Simulation summary

- C$_{16}$H$_{13}$ClOS (No. 9): r²SCAN+rVV10 volume 10.2 Å³/atom
- Na$_{2}$PdRh$_{2}$Se$_{6}$ (No. 12): r2SCAN volume 22.3 Å³/atom
- Ag2 Na2 Se4 U1 (C2/m, #12): r2SCAN volume 25.0 Å³/atom
- FePt$_{4}$Zn$_{3}$ (No. 51): r2SCAN volume 14.2 Å³/atom